{"formula": "PdMg₃ intermetallic", "sg": "Pm-3m", "case": "(111)-oriented surface, d_slab = 12.0 Å", "xc": "DFT-PBE", "remark": "doubtful: it includes the strain energy of another functional's geometry", "γ_surf [J/m²]": 0.80}
{"formula": "SnGe₂O₆", "sg": "C2/c", "case": "(001)-oriented surface, d_slab = 5.3 Å", "xc": "PBE+D3(BJ)", "E_vac − E_VBM [eV]": 6.97}
{"formula": "ordered Si₀.₅Sn₀.₅", "sg": "P3m1", "xc": "DFT (LDA)", "lattice parameter along the a axis [Å]": 4.176, "unit-cell parameter c [Å]": 10.42}
{"formula": "Ni₂Ge (nickel germanide)", "sg": "P6₃/mmc", "measured": "a = 3.95, c = 5.04 Å (NiAs type, composition may deviate from nominal)", "xc": "DFT-PBE", "lattice parameter along the a axis [Å]": 4.028, "unit-cell parameter c [Å]": 5.092}
{"formula": "InGa₂B₂P₅", "sg": "I-4m2", "case": "(100)-oriented surface, d_slab = 3.6 Å", "xc": "LAK", "calculated band-gap energy [eV]": 0.84}
{"formula": "Na₃BiSe₄ (sodium bismuth selenide)", "sg": "I-43m", "case": "Sb_Bi, site fraction 1/4", "xc": "HSE06+D3(BJ)", "calculated largest Eg near the Fermi energy [eV]": 1.173, "calculated electronic gap between occupied and empty levels [eV]": 1.000}
{"formula": "ordered Zr₀.₅Ti₀.₅S₂", "sg": "P-3m1", "case": "V_Zr⁰, 24-site supercell, all Δμ = 0 relative to the elemental phases", "xc": "PET-OMat-S (machine-learned potential)", "remark": "doubtful: it includes the strain energy of another functional's geometry", "formation enthalpy [eV]": 8.46}
{"formula": "chalcopyrite ZnGeAs₂", "measured": "band gap 1.15 eV (chalcopyrite, at Γ)", "xc": "BLYP", "calculated band-gap energy [eV]": 0.00}
{"formula": "KLaHf₂O₆ (potassium lanthanum hafnium oxide)", "sg": "I-42m", "case": "Na_K, site fraction 1/4", "xc": "DFT (r2SCAN)", "substitution energy [eV]": 0.23}
{"formula": "zinc-blende CdSe", "case": "(110)-oriented surface, d_slab = 8.8 Å", "xc": "DFT-PBE", "γ_surf [J/m²]": 0.26}
{"formula": "CdI2-type FeBr₂", "measured": "formation enthalpy -249.8 kJ/mol (298 K)", "xc": "rev-vdW-DF2", "formation energy per atom [eV per atom]": -0.64}
{"formula": "ordered Ga₀.₂Al₀.₈As", "sg": "Cm", "xc": "DFT (r2SCAN)", "mean atomic volume [Å³ per atom]": 22.8}
{"formula": "Na₂LiAlF₆ (sodium lithium aluminum fluoride)", "sg": "Fm-3m", "xc": "DFT-PBE", "crystal density [g/cm³]": 2.893, "mean NN distance [Å]": 2.014, "lattice parameter along the a axis [Å]": 7.635, "average nearest-neighbor distance around Na (CN = 12) [Å]": 2.701}
{"formula": "Ti₂V₂Mn₂FeCo", "sg": "P4mm", "xc": "SevenNet-0 (machine-learned potential)", "mixing enthalpy with respect to P4mm TiVMnFe and P4mm TiVMnCo [meV/atom]": 16.41}
{"formula": "Ga₂BiSe₄ (gallium bismuth selenide)", "sg": "P4/nnc", "case": "Gaᵢ⁰, 28-site supercell, all Δμ = 0 relative to the elemental phases", "xc": "DFT (r2SCAN)", "formation enthalpy [eV]": 1.33}
{"formula": "cubic double perovskite Ba₂CaOsO₆", "case": "N_O, with 16.7% nitrogen", "xc": "DFT (r2SCAN)", "density of states N(E) averaged over approximately EF ± 0.4 eV [states/eV per atom]": 0.067, "degree of spin polarisation around EF [%]": 62.67, "total magnetization of the cell [Bohr magnetons]": 1, "maximum local spin moment [Bohr magnetons]": 0.419}
{"formula": "In2AlSb3", "sg": "P3m1", "case": "Mg substituting for In (site 4 of 4), 1 in 12", "xc": "DFT-PBEsol", "substitution energy [eV]": -0.06}
{"formula": "BiBr₃ (bismuth bromide)", "sg": "P-31m", "xc": "vdW-DF-cx", "hole effective mass mh* harmonically averaged over directions [m₀]": 1.253}
{"formula": "ordered Hf₀.₄Zr₀.₆S₂", "case": "ultrathin sheet", "xc": "DFT-PBEsol", "electron affinity χ [eV]": 5.37}
{"formula": "TiPdSi2", "sg": "P21/m", "case": "(100) surface, 9.7 Å film", "xc": "PET-OMat-S (machine-learned potential)", "γ_surf [J/m²]": 1.18}
{"formula": "diamond-cubic Ge", "sg": "Fd-3m", "case": "P_Ge, with 6.25% phosphorus", "xc": "DFT (r2SCAN)", "calculated electronic gap between occupied and empty levels [eV]": 0.000}
{"formula": "BiSbSeTe2", "sg": "C2/m", "xc": "MACE-MPA-0+D3(BJ) (machine-learned potential)", "bulk modulus B0 [GPa]": 34}
{"formula": "Ti₃Co₃SiGe₂", "sg": "P-6", "xc": "SCAN", "net magnetic moment μ [μB per atom]": 0.19}
{"formula": "Ca2N", "sg": "R-3m", "case": "(11-20) surface, 7.1 Å film", "xc": "DFT-PBE", "γ_surf [J/m²]": 0.96}